Calculated properties

r²SCAN predicts that an In atom (bonded to 6 O; 3.66 Å from the defect) at an O vacancy holding one H (charge +1; as H on metal; the missing O was bonded to 1 In, 2 Ga and 1 Zn; nearest metals Ga at 1.8 Å, Zn at 2.1 Å, In at 2.3 Å, Ga at 2.3 Å and Ga at 3.4 Å) in InGaZnO4 with an amorphous structure (remark: not checked against measurements; a learned potential made the glass; without the cell's charged background, about 0.2 eV higher per unit of positive charge; with the core hole its sign may differ) has an initial-state In 1s core-level shift (CLS) from the mean In binding energy in the defect-free film of -0.14 eV and an initial-state In 1s core-level binding energy shift relative to the same atom in the defect-free structure of -0.03 eV.